Q: What does r²SCAN+rVV10 give for KB2F7 in C2, No. 5?
A: The V/N is 15.8 Å³ per atom.

Task: estimate the DD-r²SCANH result for CaAl2SiO6 in P21/c.
Answer: calculated VBM–CBM gap 8.78 eV

Q: What does r²SCAN give for HfWSi in Pnma?
A: The solar absorptivity of a planar surface is 45 %, the −Re(ε)/Im(ε) at a wavelength of 633 nm is 0.00, the R at 633 nm is 51 %, the absolute reflectance anisotropy between polarizations at 633 nm is 2 points and the ω_p,mid/ω_p,max (principal values) is 0.88.

Q: What does r²SCAN+rVV10 give for Rb3SnSbH2 in R3m, No. 160?
A: The net spin moment is 0.00 μ_B/atom.

Q: What does r²SCAN give for rhodium dihydride in R-3m, No. 166?
A: The V/N is 6.9 Å³ per atom.

Task: estimate the r²SCAN result for Th2SnTe in R-3m, No. 166.
Answer: V/N 32.6 Å³ per atom

Q: What does r²SCAN give for Li2MoO3(TeO3) in R3, No. 146?
A: The calculated VBM–CBM gap is 2.92 eV.

Q: What does r²SCAN give for ScAsS in P4/nmm, No. 129?
A: The net spin moment is 0.00 μ_B/atom.

Task: estimate the r²SCAN+rVV10 result for ordered Cs2Te0.5S2.5 in Pmn21, No. 31.
Answer: maximum Brillouin figure of merit n⁷p²/(ρv) 3734.3 10⁻⁹ m² s/kg, pressure derivative of the average refractive index (dn/dP) 87.88 10⁻³ per GPa, maximum stress-optic coefficient 77.3 per TPa and maximum acousto-optic figure of merit M_2 for longitudinal waves 256.47 10⁻¹⁵ s³/kg

Q: What does TASK give for beryllium chromate in P3121, No. 152?
A: The calculated E_g,dir^TASK − E_g,fund^TASK is 0.05 eV.

Q: What does rev-vdW-DF2 give for PbSnI4 in P21/m?
A: The V/N is 42.4 Å³ per atom.

Task: estimate the HSE06 result for Cs2Se2O5 in C2/c, No. 15.
Answer: calculated minimum direct band gap 5.02 eV